compound  space group  system  expt.  theory  remark  work function [eV]
Fe  Fm-3m  (110) surface, 12.0 Å film  Fe (phase not stated): work function = 4.5 eV (single crystal, (110) face, stepped surface)  GGA-PBEsol  doubtful  4.51